DFT results

compound	symmetry	case	theory	near-Fermi-level density of states (DOS, window half-width ≈ 0.4 eV) [states/eV per atom]	total energy per atom referenced to zero strain [meV per atom]	direction-averaged in-plane stress σ_ip (positive for tension) [GPa]
Al₆AuCuLa₆Si₄	P-62m	+4.5% (0001) biaxial strain, out-of-plane dimension fixed	DFT-r2SCAN	0.457	38.94	5.480